Calculated properties

TiMo<sub>2</sub>Sn (P4<sub>2</sub>/mmc) | DFT (r2SCAN) | calculated band gap: 0.00 eV
PbSnI4 (P21/m) | HSE06+D3 | volume: 40.3 Å³/atom
BaSbS<sub>3</sub> (P2<sub>1</sub>/c) | DFT (r2SCAN) | net moment: 0.00 μB/atom
YbCoGa<sub>5</sub> (P4/mmm) | DFT (r2SCAN) | density: 8.33 g/cm³ | energy above competing phases: -15 meV/atom | cohesive energy: 3.41 eV/atom | states at Fermi level: 0.39 per eV per atom
rhombohedral BaTiO<sub>3</sub> | DFT (PBEsol) | calculated least direct gap: 2.62 eV; vs experiment: BaTiO3 (P4mm): smallest direct gap = 3.05 eV (298 K, optical absorption)
LiHo(CO<sub>3</sub>)<sub>2</sub> (R-3), element: Li | PBEsol, harmonic | lowest optical phonon at Γ (negative if imaginary) by PBEsol: 75 cm⁻¹ | highest phonon at Γ without the LO shift by PBEsol: 1432 cm⁻¹ | lowest phonon among the waves that double the cell (negative if imaginary) by PBEsol: -5 cm⁻¹ | top of the phonon spectrum by PBEsol: 1551 cm⁻¹
L21 Ru<sub>2</sub>TiGe | DFT (r2SCAN) | calculated least direct gap: 0.39 eV
LiRaF<sub>3</sub> (P4/nmm) | HSE06, of the electrons alone, at long wavelengths | birefringence: 0.016 | refractive index: 1.530